Formula	Symmetry	System	Method	Remark	Result
SnPt3Se8	P2/m	-	r2SCAN+D3(BJ)	-	computed gap between the highest occupied and lowest unoccupied levels 0.149 eV
CuC4N2H4Cl2	-	point defect Hg_Cu in a sheet, 1 in 4	r2SCAN+D3(BJ)-ATM	-	ionization potential (IP) 5.93 eV
TiMoB4	P6/mmm	point defect V_B^0, 24-atom cell	r2SCAN-L	-	DOS near EF (about ±0.4 eV) 0.316 states/eV per atom
Ga2AlBAs4(11-20)	R3m	3.9 Å film	HSE06	-	mean nearest-neighbour (NN) spacing 2.240 Å; geometric slab thickness excluding atomic radii 2.656 Å; shortest interatomic contact 1.975 Å
Co4NiAl3	Cmmm	-	SevenNet-0 (machine-learned potential)	-	Voigt–Reuss–Hill shear modulus 72.90 GPa; Hill-averaged Young's modulus 189.4 GPa; highest phonon frequency at q = 0 for the cell used in the calculation 344.3 cm-1; ν_VRH 0.299; isotropic aggregate VP 6.129 km/s; polycrystalline shear wave velocity 3.280 km/s
Mn2AuC	P63/mmc	neutral C vacancy, 32-atom cell, from the pure elements	PBEsol	-	formation enthalpy 1.64 eV
TaWMo2	-	(010)-oriented slab, about 9 Å thick (on the ordered crystal's own axes), with Ru for the outermost Mo	HSE06	-	vacuum work function 4.65 eV
Sn3S5Se	P31m	sheet, 2 layers	r2SCAN+D3(BJ)	-	CBM effective mass 0.38 m_0
La2RhPtP2	P-6m2	(11-20) surface, 8.3 Å film	PBEsol	-	DOS near EF (about ±0.2 eV) 0.598 states/eV per atom
CaCdV2O7	C2	-	PBEsol	-	CBM effective mass 1.94 m_0
NiZnAs(001)	P4/nmm	11.0 Å film	r²SCAN	-	DOS near EF (about ±0.2 eV) 0.587 states/eV per atom
ZrTi5(10-10)	P-62m	17.7 Å film	LDA	doubtful: it includes the strain energy of another functional's geometry	γ_surf 2.25 J m-2